DFT results

Calculations on the reaction Ru(CH2CHCH2)2(cod)* → Ru(CH2CHCH2)(CH2CHCH)(cod)* + H* on Ru(0001) precovered with 10.1 H per nm² (1.59 nm² cell, cod: 1,5-cyclooctadiene) with harmonic transition-state theory on rev-vdW-DF2 (remark: this method missed its lab check on clean surfaces' barriers; the search may have missed a lower arrangement of the layer; the barrier may be too low, as DFT didn't follow the whole path; any barrier to entering the layer is left out; may be too fast, as any rise to the separated fragments isn't counted) yield a log10 of the reactive sticking coefficient at 300 °C, neglecting site blocking by the layer of 0.0. Calculations on the reaction HCOOH* → CHOH* + O* on Mo(321) precovered with 2.4 (Cp) per nm² (1.67 nm² cell) with harmonic transition-state theory on r2SCAN+rVV10//rev-vdW-DF2 (remark: the same calculation in rev-vdW-DF2 missed its lab check on clean surfaces' barriers; the layer has a lower arrangement that the search missed; any barrier to entering the layer is left out) yield a log10 of the reactive sticking coefficient at 300 °C, neglecting site blocking by the layer of 0.0. Calculations on Ir(CH₂CHCH₂)(CO)₃* dissociation to Ir(CH₂CCH₂)(CO)₃* + H* on CO/Ir(211) with 7.7 CO species/nm² (surface cell area 1.82 nm²) with harmonic transition-state theory on optB88-vdW//rev-vdW-DF2 (remark: the same calculation in rev-vdW-DF2 missed its lab check on clean surfaces' barriers; may be too fast, as any rise to the separated fragments isn't counted) yield a log10 of the reactive sticking coefficient at 300 °C, neglecting site blocking by the layer of 0.0. Calculations on the reaction Rh(CH2CHCHCH2)(Cp)* → Rh(CH2CHCHCH)(Cp)* + H* on Rh(100) with harmonic transition-state theory on r2SCAN+rVV10//rev-vdW-DF2 (remark: the same calculation in rev-vdW-DF2 missed its lab check on barriers; it probably has a faster way to split) yield a log10 of the reactive sticking probability at 300 °C of 0.0.